Simulation summary

formula & space group & theory & result & lab value \\
\hline
tetragonal VYO$_4$ & I4$_1$/amd, no. 141 & PBEsol & D$_{calc}$ 4.290 g cm⁻³; average nearest-neighbour interatomic distance 1.805 Å; lattice parameter a 7.111 Å; cell parameter along the c axis 6.242 Å; ⟨d$_{NN}$⟩ (V site, 4-fold coordination) 1.708 Å & density = 4.22 g/cm³ (298 K), a = 7.123, c = 6.292 Å (zircon type) \\
CsRb2I3 & P-3m1 & PBEsol & D$_{calc}$ 4.406 g cm⁻³; average nearest-neighbour interatomic distance 3.790 Å; lattice parameter a 6.231 Å; cell parameter along the c axis 7.673 Å; average distance between Cs and its 8 nearest neighbours 3.837 Å; average distance between Rb and its 8 nearest neighbours 3.816 Å & - \\
tetragonal Al$_2$YScN$_4$ & P4mm, no. 99 & PBEsol & D$_{calc}$ 4.645 g cm⁻³; average nearest-neighbour interatomic distance 1.997 Å; lattice parameter a 3.193 Å; cell parameter along the c axis 8.551 Å; ⟨d$_{NN}$⟩ (Y site, 6-fold coordination) 2.286 Å & - \\
cubic Cu$_3$Li & Pm$\bar{3}$m, no. 221 & PBEsol & D$_{calc}$ 7.166 g cm⁻³; average nearest-neighbour interatomic distance 2.530 Å; lattice parameter a 3.577 Å; average distance between Li and its 12 nearest neighbours 2.530 Å; average distance between Cu and its 12 nearest neighbours 2.530 Å & - \\
trigonal RhPt & P$\bar{3}$m1, no. 164 & PBEsol & D$_{calc}$ 17.22 g cm⁻³; average nearest-neighbour interatomic distance 2.673 Å; lattice parameter a 2.707 Å; cell parameter along the c axis 9.059 Å; ⟨d$_{NN}$⟩ (Pt site, 12-fold coordination) 2.756 Å & - \\
Ru3Al & Immm & r2SCAN & D$_{calc}$ 10.17 g cm⁻³; average nearest-neighbour interatomic distance 2.515 Å; lattice parameter a 2.904 Å; b lattice parameter 4.332 Å; cell parameter along the c axis 8.571 Å; first-shell ⟨d⟩ at the Ru site 2.747 Å & - \\
IrAu & Pm-3m & PBEsol & D$_{calc}$ 20.87 g cm⁻³; average nearest-neighbour interatomic distance 2.719 Å; lattice parameter a 3.140 Å; ⟨d$_{NN}$⟩ (Au site, 8-fold coordination) 2.719 Å & - \\
MgCd2Se3 & I-4m2 & PBEsol & D$_{calc}$ 4.888 g cm⁻³; average nearest-neighbour interatomic distance 2.604 Å; lattice parameter a 4.286 Å; cell parameter along the c axis 17.98 Å; ⟨d$_{NN}$⟩ (Se site, 4-fold coordination) 2.615 Å & - \\